First-principles data

| crystal | symmetry | system | theory | result |
|---|---|---|---|---|
| NiPt | R-3m | using the CuNi cell parameters | PBEsol+DMFT | long-time d-shell moment in the paramagnet (maximum over sites) 0.288 μ_B; highest instantaneous on-site magnetic moment of the d electrons 1.014 μ_B; quasi-particle mass in units of the bare band mass 1.719 |
| Zn2Ti3Ge | P4/mmm | - | PBEsol+DMFT | long-time d-shell moment in the paramagnet (maximum over sites) 0.522 μ_B; highest instantaneous on-site magnetic moment of the d electrons 1.765 μ_B; quasi-particle mass in units of the bare band mass 1.426 |
| CuAu-I-type PdMn | - | -2.25% strain along [110], no Poisson relaxation | PBEsol+DMFT | long-time d-shell moment in the paramagnet (maximum over sites) 3.953 μ_B; highest instantaneous on-site magnetic moment of the d electrons 4.033 μ_B |
| Hf3TiSe5Te3 | P3m1 | - | PBEsol+DMFT | long-time d-shell moment in the paramagnet (maximum over sites) 0.072 μ_B; highest instantaneous on-site magnetic moment of the d electrons 1.494 μ_B; quasi-particle mass in units of the bare band mass 1.082 |
| Ga2Fe2Rh3Co | Fmmm | - | PBEsol+DMFT | long-time d-shell moment in the paramagnet (maximum over sites) 2.802 μ_B; highest instantaneous on-site magnetic moment of the d electrons 2.960 μ_B |
| Cu3SrBaO5 | Amm2 | - | PBEsol+DMFT | long-time d-shell moment in the paramagnet (maximum over sites) 0.385 μ_B; highest instantaneous on-site magnetic moment of the d electrons 0.913 μ_B; quasi-particle mass in units of the bare band mass 3.218 |
| full-Heusler Co2MnGe | - | -1.5% isotropic strain within the (001) plane | PBEsol+DMFT | long-time d-shell moment in the paramagnet (maximum over sites) 3.363 μ_B; highest instantaneous on-site magnetic moment of the d electrons 3.550 μ_B |
| Al2Ni3Ti | P4/mmm | - | PBEsol+DMFT | long-time d-shell moment in the paramagnet (maximum over sites) 0.243 μ_B; highest instantaneous on-site magnetic moment of the d electrons 1.622 μ_B; quasi-particle mass in units of the bare band mass 1.263 |
| TiN | P-6m2 | using the MoN cell parameters | PBEsol+DMFT | long-time d-shell moment in the paramagnet (maximum over sites) 0.240 μ_B; highest instantaneous on-site magnetic moment of the d electrons 1.435 μ_B; quasi-particle mass in units of the bare band mass 1.305 |
| Ti2Hf | P6/mmm | using the HfZr2 cell parameters | PBEsol+DMFT | long-time d-shell moment in the paramagnet (maximum over sites) 0.262 μ_B; highest instantaneous on-site magnetic moment of the d electrons 1.708 μ_B; quasi-particle mass in units of the bare band mass 1.268 |
| SnInNi | I4/mmm | - | PBEsol+DMFT | long-time d-shell moment in the paramagnet (maximum over sites) 0.042 μ_B; highest instantaneous on-site magnetic moment of the d electrons 0.940 μ_B; quasi-particle mass in units of the bare band mass 1.134 |
| Sr2Ru2NiIrAs4 | C222 | - | PBEsol+DMFT | long-time d-shell moment in the paramagnet (maximum over sites) 0.117 μ_B; highest instantaneous on-site magnetic moment of the d electrons 1.470 μ_B; quasi-particle mass in units of the bare band mass 1.141 |
| NiRhAl4 | I422 | - | PBEsol+DMFT | long-time d-shell moment in the paramagnet (maximum over sites) 0.031 μ_B; highest instantaneous on-site magnetic moment of the d electrons 1.081 μ_B; quasi-particle mass in units of the bare band mass 1.050 |
| BaMnGa2Ge | P4/mmm | - | PBEsol+DMFT | long-time d-shell moment in the paramagnet (maximum over sites) 0.367 μ_B; highest instantaneous on-site magnetic moment of the d electrons 1.997 μ_B; quasi-particle mass in units of the bare band mass 1.281 |
| PdNiLaAs2 | I-4m2 | +1.5% isotropic strain within the (110) plane | PBEsol+DMFT | long-time d-shell moment in the paramagnet (maximum over sites) 0.062 μ_B; highest instantaneous on-site magnetic moment of the d electrons 0.974 μ_B; quasi-particle mass in units of the bare band mass 1.190 |
| MnAg2 | P4/nmm | on the lattice of TiAg2 | PBEsol+DMFT | long-time d-shell moment in the paramagnet (maximum over sites) 3.692 μ_B; highest instantaneous on-site magnetic moment of the d electrons 3.813 μ_B |
| Al4Ti | R-3m | - | PBEsol+DMFT | long-time d-shell moment in the paramagnet (maximum over sites) 0.174 μ_B; highest instantaneous on-site magnetic moment of the d electrons 1.650 μ_B; quasi-particle mass in units of the bare band mass 1.113 |
| Fe2BiSbO8 | Immm | +0.8% uniaxial strain along [100] | PBEsol+DMFT | long-time d-shell moment in the paramagnet (maximum over sites) 4.700 μ_B; highest instantaneous on-site magnetic moment of the d electrons 4.729 μ_B |
| CoNbTiSi2 | I-4m2 | under 5 GPa pressure | PBEsol+DMFT | long-time d-shell moment in the paramagnet (maximum over sites) 0.629 μ_B; highest instantaneous on-site magnetic moment of the d electrons 1.733 μ_B; quasi-particle mass in units of the bare band mass 1.559 |
| InGeCrF6 | P3 | using the InSnCrF6 cell parameters | PBEsol+DMFT | long-time d-shell moment in the paramagnet (maximum over sites) 2.966 μ_B; highest instantaneous on-site magnetic moment of the d electrons 3.047 μ_B |
| B2 MnNi | - | +1.6% strain along [110], no Poisson relaxation | PBEsol+DMFT | long-time d-shell moment in the paramagnet (maximum over sites) 3.660 μ_B; highest instantaneous on-site magnetic moment of the d electrons 3.788 μ_B |
| NiSbO2 | C222_1 | +3% strain along [100], no Poisson relaxation | PBEsol+DMFT | long-time d-shell moment in the paramagnet (maximum over sites) 0.925 μ_B; highest instantaneous on-site magnetic moment of the d electrons 1.048 μ_B |
| Co2MnFe3 | Cmmm | - | PBEsol+DMFT | long-time d-shell moment in the paramagnet (maximum over sites) 0.937 μ_B; highest instantaneous on-site magnetic moment of the d electrons 2.276 μ_B; quasi-particle mass in units of the bare band mass 2.072 |
| GaPd2La | R-3m | - | PBEsol+DMFT | long-time d-shell moment in the paramagnet (maximum over sites) 0.019 μ_B; highest instantaneous on-site magnetic moment of the d electrons 0.728 μ_B; quasi-particle mass in units of the bare band mass 1.009 |
| Ti3PtCo2 | P4/mmm | - | PBEsol+DMFT | long-time d-shell moment in the paramagnet (maximum over sites) 0.323 μ_B; highest instantaneous on-site magnetic moment of the d electrons 1.634 μ_B; quasi-particle mass in units of the bare band mass 1.391 |
| Au8FeMnSc2 | I4/mmm | - | PBEsol+DMFT | long-time d-shell moment in the paramagnet (maximum over sites) 3.876 μ_B; highest instantaneous on-site magnetic moment of the d electrons 3.966 μ_B |
| PdFe7 | Im-3m | - | PBEsol+DMFT | long-time d-shell moment in the paramagnet (maximum over sites) 2.320 μ_B; highest instantaneous on-site magnetic moment of the d electrons 2.631 μ_B |
| TiMnRhGe | F-43m | -1.6% biaxial strain in the (001) plane | PBEsol+DMFT | long-time d-shell moment in the paramagnet (maximum over sites) 0.088 μ_B; highest instantaneous on-site magnetic moment of the d electrons 1.787 μ_B |
| ZrVNb2N4 | Pmm2 | on the lattice of ZrTaNb2N4 | PBEsol+DMFT | long-time d-shell moment in the paramagnet (maximum over sites) 0.284 μ_B; highest instantaneous on-site magnetic moment of the d electrons 1.742 μ_B; quasi-particle mass in units of the bare band mass 1.204 |
| Ni2Nb | I4/mmm | - | PBEsol+DMFT | long-time d-shell moment in the paramagnet (maximum over sites) 0.097 μ_B; highest instantaneous on-site magnetic moment of the d electrons 1.746 μ_B; quasi-particle mass in units of the bare band mass 1.244 |
| FeS | P4/nmm | +1% uniaxial strain along [100] | PBEsol+DMFT | long-time d-shell moment in the paramagnet (maximum over sites) 0.261 μ_B; highest instantaneous on-site magnetic moment of the d electrons 1.806 μ_B; quasi-particle mass in units of the bare band mass 1.442 |
| Mn3Fe2RuNi3Ga3 | Imm2 | - | PBEsol+DMFT | long-time d-shell moment in the paramagnet (maximum over sites) 3.246 μ_B; highest instantaneous on-site magnetic moment of the d electrons 3.473 μ_B |